Langmuir–Hinshelwood step Ti(CH3CH(CH2)CH3)I3(ad) + H(ad) → TiI3(ad) + CH3CH(CH3)CH3(ad) on Al3Ti(110) with Al termination by RPBE//rev-vdW-DF2 (remark: the path may rise further; only an estimate, as no saddle converged) => activation barrier from the separately adsorbed reactants 0.51 eV